HSE06 run on Si on As's site with added H near the interface of Al2O3 on As-terminated In0.5Ga0.5As(001), distance from interface 1 3.8 Å, within In0.5Ga0.5As, upper (001) face ending in As and adjoining Al2O3 (remark: one site in one model; not checked against measurements) finished: final-minus-initial energy of the passivation reaction, exchanging atoms with molecular H2, at EF = Ev + Eg/2 of In0.5Ga0.5As = -0.08 eV
r2SCAN+rVV10 run on O dangling bond (backed by one Si) with added H near the interface of amorphous SiO2 on monolayer MoS2, 0.5 Å from interface 1 on the amorphous SiO2 side (remark: one site in one model; a lower structure may be missing; the same calculation in HSE06 missed its lab check) finished: reaction energy for passivation exchanging atoms with gas-phase H2, Fermi level at mid-gap of monolayer MoS2, exothermic negative = -2.39 eV
HISS run on nitrogen dangling bond with two Al neighbours and one Ga neighbour plus an added H atom, near the interface of Si3N4 grown on the polar faces of Al0.25Ga0.75N, 1.0 Å from the Si3N4/N-face Al0.25Ga0.75N(000-1) interface (interface 2), on the Al0.25Ga0.75N side (remark: one site in one model; a lower structure may be missing; not checked against measurements) finished: final-minus-initial energy of the passivation reaction, exchanging atoms with molecular H2, at EF = Ev + Eg/2 of Al0.25Ga0.75N = -2.20 eV
r2SCAN run on a Si vacancy with added 4 H near the interface of Si4O5N2 on Si(001), 1.0 Å into the Si from interface 1 (remark: one site in one model; not checked against measurements) finished: energy change on passivation, with atoms exchanged with H2 molecules and the Fermi level at the centre of the silicon band gap (negative if energy is released) = -2.46 eV
r2SCAN run on V_O–H complex near the a-Al2O3/a-InGa3Zn2O8 interface, 2.0 Å from interface 1 on the amorphous Al2O3 side (remark: one site in one model; the defect moves or rebonds away from this site; an unsure charge correction; a lower structure may be missing; the passivant doesn't stay bonded at the defect; includes a wider rearrangement of the stack; not checked against measurements) finished: reaction energy of passivation with H2 as the atomic reservoir, EF at midgap of amorphous InGa3Zn2O8 (negative if exothermic) = -1.55 eV
HISS run on oxygen vacancy with 2 incorporated hydrogen atoms near the interface of monoclinic HfO2(001) on amorphous SiO2, within monoclinic HfO2, 0.7 Å away from interface no. 1 (remark: one site in one model; not checked against measurements) finished: passivation reaction energy (negative if exothermic) exchanging atoms with H2 molecules (Fermi level at mid-gap of monoclinic HfO2) = -0.65 eV
HISS run on O vacancy with added H near the interface of HfO2/SiO2 on Si(001) (model 2), d = 0.8 Å from interface 1 (upper Si(001)/a-SiO2 interface) into amorphous SiO2 (remark: one site in one model; not checked against measurements) finished: energy change on passivation, with atoms exchanged with H2 molecules and the Fermi level at the centre of the silicon band gap (negative if energy is released) = 1.07 eV
HISS run on C on N's site with added H near the interface of SiO2 on the polar faces of GaN, 3.9 Å into the GaN from interface 1, the Ga face, (0001), of GaN against SiO2 (remark: one site in one model; not checked against measurements) finished: final-minus-initial energy of the passivation reaction, exchanging atoms with molecular H2, at EF = Ev + Eg/2 of GaN = -0.35 eV
r2SCAN run on N_O + H near the interface of amorphous Al2O3 on amorphous InGaZnO4, 2.5 Å from interface 1 on the amorphous InGaZnO4 side (remark: one site in one model; includes a wider rearrangement of the stack; the passivant doesn't stay bonded at the defect; an unsure charge correction; not checked against measurements) finished: reaction energy of passivation with H2 as the atomic reservoir, EF at midgap of amorphous InGaZnO4 (negative if exothermic) = -1.42 eV
r2SCAN+rVV10 run on missing sulfur atom with 2 added hydrogen atoms near the monolayer-MoS2/amorphous-HfO2 interface, distance to interface 1 = 1.5 Å, in 1L-MoS2 (remark: one site in one model; the passivant doesn't stay bonded at the defect; its depth differs with its charge; not checked against measurements) finished: reaction energy for passivation exchanging atoms with gas-phase H2, Fermi level at mid-gap of monolayer MoS2, exothermic negative = -2.18 eV
HSE06 run on complex of one oxygen vacancy and 2 hydrogen atoms near the a-HfO2/a-Al2O3 interface, 0.1 Å from interface 1 on the amorphous Al2O3 side (remark: one site in one model; the defect moves or rebonds away from this site; a lower structure may be missing; the passivant doesn't stay bonded at the defect; its depth differs with its charge; not checked against measurements) finished: reaction energy of passivation with H2 as the atomic reservoir, EF at midgap of amorphous HfO2 (negative if exothermic) = 0.16 eV
HISS run on Si on Ga's site with added H near the interface of Al2O3 on GaN(0001), 0.9 Å from the Al2O3/Ga-face GaN(0001) interface (interface 1), on the GaN side (remark: one site in one model; the passivant doesn't stay bonded at the defect; not checked against measurements) finished: final-minus-initial energy of the passivation reaction, exchanging atoms with molecular H2, at EF = Ev + Eg/2 of GaN = -0.11 eV
r2SCAN run on a Ga dangling bond (backed by three N) with added H near the interface of HfO2 on GaN(0001), 0.7 Å into the GaN from interface 1, the Ga face, (0001), of GaN against HfO2 (remark: one site in one model; a lower structure may be missing; not checked against measurements) finished: final-minus-initial energy of the passivation reaction, exchanging atoms with molecular H2, at EF = Ev + Eg/2 of GaN = -0.20 eV
HSE06 run on Fe_Ga + H near the interface of amorphous HfO2 on amorphous InGaZnO4, 2.9 Å from interface 1 on the amorphous InGaZnO4 side (remark: one site in one model; not checked against measurements) finished: reaction energy of passivation with H2 as the atomic reservoir, EF at midgap of amorphous InGaZnO4 (negative if exothermic) = -2.12 eV
HISS run on SiO2 on Si0.75Ge0.25(001) strained to Si, Si dangling bond (backed by two Si and one Ge, a centre of the Pb family) with added H near the interface, 0.9 Å into the Si0.75Ge0.25 from interface 1 (remark: one site in one model; a lower structure may be missing; the same calculation in HSE06 missed its lab check) finished: final-minus-initial energy of the passivation reaction, exchanging atoms with molecular H2, at EF = Ev + Eg/2 of Si0.75Ge0.25 = -1.24 eV
HSE06+D3(BJ) run on O dangling bond (back-bonded to two Al atoms) with added H near the amorphous Al2O3/monolayer WSe2 interface, 1.5 Å from interface 1 on the amorphous Al2O3 side (remark: one site in one model; a lower structure may be missing; not checked against measurements) finished: reaction energy for passivation exchanging atoms with gas-phase H2, Fermi level at mid-gap of monolayer WSe2, exothermic negative = -1.85 eV
HISS run on Si dangling bond (backed by three O) with added H near the interface of SiO2 on Si(001) under 1.5% biaxial tension, 3.6 Å from interface 2 on the amorphous SiO2 side (remark: one site in one model; a lower structure may be missing; the same calculation in HSE06 missed its lab check) finished: energy change on passivation, with atoms exchanged with H2 molecules and the Fermi level at the centre of the silicon band gap (negative if energy is released) = -2.03 eV
r2SCAN run on C dangling bond (backed by three Si, a C adatom on the hollow site) with added H near the interface of SiO2 on the polar faces of 4H-SiC (model 3), 0.4 Å inside the amorphous SiO2 layer from interface 1, which it forms with the Si face ((0001)) of 4H-SiC (remark: one site in one model; a lower structure may be missing; the same calculation in HSE06 missed its lab check) finished: energy of the passivation reaction with atoms taken from or returned to H2 molecules, for a Fermi level in the middle of the 4H-SiC band gap (negative when exothermic) = -2.33 eV